HSE06 run on Ni3Bi (space group Fmmm) (remark: doubtful: it relaxed to a cell whose proportions differ from the given one's by over 8%) finished: density of states within about 0.4 eV of the Fermi level = 0.508 states/eV per atom, highest zone-centre vibration of the computed cell = 228.9 cm⁻¹